{"compound": "CaMg₆ZnO₈", "space_group": "#123", "system": "neutral interstitial lithium, cell size N_atoms = 32", "method": "HSE06", "calculated largest Eg near the Fermi energy [eV]": 3.541, "calculated occupied-unoccupied gap [eV]": 0.000}
{"compound": "Ac₂SiBr₂", "space_group": "#164", "system": "2D form, 3-layer-thick film", "method": "r²SCAN+D3(BJ)-ATM", "IP [eV]": 4.74}
{"compound": "Zr₂PtGe₂", "space_group": "#127", "system": "(100) surface, t_film = 9.8 Å", "method": "BEEF-vdW", "work function [eV]": 3.76}
{"compound": "ordered YTe₀.₅Se₀.₅", "space_group": "#194", "system": "(11-20) surface, t_film = 4.1 Å", "method": "r²SCAN", "electronic density of states near the Fermi level (within about 0.2 eV) [states/eV per atom]": 0.704}
{"compound": "MoNi₅", "space_group": "#189", "system": "vanadium atom occupying a molybdenum lattice site, 1-in-6 replacement", "method": "r²SCAN", "lattice constant a [Å]": 4.354, "c-axis lattice parameter [Å]": 4.056, "mean dopant-site bond length (CN = 12) [Å]": 2.499, "ΔV_atom/V_atom [%]": -0.683}
{"compound": "BaCaPb", "space_group": "#62", "method": "r²SCAN", "E_form [eV per atom]": -0.79}
{"compound": "CaZn₂Si₂", "space_group": "#139", "method": "r²SCAN", "electronic density of states near the Fermi level (within about 0.2 eV) [states/eV per atom]": 0.171}
{"compound": "Sr₆AgIn", "space_group": "#69", "method": "r²SCAN", "electronic density of states near the Fermi level (within about 0.4 eV) [states/eV per atom]": 0.898}